Formula & System & Theory & Remark & Result \\
\hline
a free-standing (001) film of 2 cation layers cut from polar orthorhombic (Pca21) ZrO2 & polar axis c, in-plane lattice relaxed, with areas as cut, bare, faces named by its polarization as cut & r2SCAN+rVV10 & not checked against measurements; the film left that phase as it relaxed, and what it became depends on the search & average Bader charge on the cations of cation plane 1, counting from the surface with positive polarization charge 2.61 e; average Bader charge on the cations of cation plane 2, counting from the surface with positive polarization charge 2.61 e \\
a free-standing (011) film of 4 cation layers cut from polar orthorhombic (Pca21) HfO2 & polar axis c, with 1 × (F⁻ added on the positive face and O replaced by F on the negative face) per 37 Å² cell & r2SCAN+rVV10 & not checked against measurements & average Bader charge on the cations of cation plane 1, counting from the surface with positive polarization charge 2.62 e; average Bader charge on the cations of cation plane 2, counting from the surface with positive polarization charge 2.63 e; average Bader charge on the cations of cation plane 3, counting from the surface with positive polarization charge 2.67 e; average Bader charge on the cations of cation plane 4, counting from the surface with positive polarization charge 2.60 e \\
free-standing (011) slab of nonpolar orthorhombic (Pbcn) Hf0.5Zr0.5O2 with 12 cation layers & indexed on a 4.9 × 5.7 × 5.2 Å cell, Hf and Zr in alternate planes, bare & r2SCAN+rVV10 & not checked against measurements & avg. cation Bader charge, cation layer no. 1 from higher-vacuum-level surface 2.57 e; avg. cation Bader charge, cation layer no. 2 from higher-vacuum-level surface 2.65 e; avg. cation Bader charge, cation layer no. 3 from higher-vacuum-level surface 2.68 e; avg. cation Bader charge, cation layer no. 4 from higher-vacuum-level surface 2.68 e; avg. cation Bader charge, cation layer no. 5 from higher-vacuum-level surface 2.68 e; avg. cation Bader charge, cation layer no. 6 from higher-vacuum-level surface 2.68 e \\